{"compound": "Cu4Hg2SiGeS8", "space_group": "Amm2", "method": "SevenNet-l3i5 (machine-learned potential)", "bulk modulus [GPa]": 69}
{"compound": "Gd-Pt-Au-In compound Gd3Pt2AuIn3", "space_group": "P-62m", "method": "r2SCAN meta-GGA", "bulk modulus [GPa]": 101}
{"compound": "CsRb3Gd4S8", "space_group": "R-3m", "method": "MACE-MPA-0 (machine-learned potential)", "bulk modulus [GPa]": 38}
{"compound": "WC2", "space_group": "R-3m", "method": "DFT (PBEsol)", "bulk modulus [GPa]": 403}
{"compound": "ordered MnSe0.5Te0.5", "space_group": "P3m1", "system": "keeping the Cd2SeTe lattice", "method": "HSE06 hybrid DFT", "bulk modulus [GPa]": 32}
{"compound": "Sn3STe2", "space_group": "Cm", "method": "PET-OMat-S (machine-learned potential)", "bulk modulus [GPa]": 29}
{"compound": "ruthenium gold nickel silicide RuAuNi4Si6", "space_group": "Pmm2", "method": "r2SCAN meta-GGA", "bulk modulus [GPa]": 177}
{"compound": "W4C3", "space_group": "R-3m", "method": "HSE06 hybrid DFT", "bulk modulus [GPa]": 336}
{"compound": "P", "space_group": "P2/m", "measured": "P (black, Cmce): bulk modulus = 30.4 GPa (298 K, isothermal)", "method": "vdW-DF", "bulk modulus [GPa]": 25}
{"compound": "L10 VPt", "method": "MACE-MPA-0 (machine-learned potential)", "bulk modulus [GPa]": 240}
{"compound": "PtNi2In4", "space_group": "R-3m", "method": "SevenNet-l3i5 (machine-learned potential)", "bulk modulus [GPa]": 94}
{"compound": "Ca-Nd-Pd compound Ca3NdPd4", "space_group": "P4/mmm", "method": "MACE-MPA-0 (machine-learned potential)", "bulk modulus [GPa]": 58}